First-principles data

Within r2SCAN+rVV10, Ti_Mo–H_ad complex in free-standing monolayer 2H-MoSe$_{2}$ (remark: depends on the cell's size; the same atoms are lower as another defect; such values missed their lab check) is found to have a charge-state transition level (+1/0) referenced to the VBM of -0.20 eV, a charge-state transition level (+1/0) under the CBM of 1.77 eV and a (+1/0) charge transition level relative to the vacuum level of -5.78 eV.